Calculated properties

Calculations on La3AlGa3 in Imm2 with r2SCAN meta-GGA yield a K0 of 55 GPa.
With DFT-LDA, we obtain for a neutral Al interstitial in In2Al4N5As in P3m1 (48-atom cell, from the pure elements) (remark: doubtful: it includes the strain energy of another functional's geometry) a defect formation enthalpy ΔHf of 2.73 eV.